Computed values

Crystal  Space group  Theory  Theoretical band gap E_g [eV]
In3ClF2  R3  HSE06 hybrid DFT  2.13
BiMgZnInO6  R3  an optimally tuned hybrid with spin-orbit coupling  2.55